{"compound": "reaction Al(acac)(CH3)2* → Al(CH3)2* + acac* on Mo(111)", "system": "acac: acetylacetonate", "method": "r2SCAN+rVV10//rev-vdW-DF2", "remark": "this method puts whole depositions too far uphill", "reaction energy for separately adsorbed reactants and products [eV]": -0.47}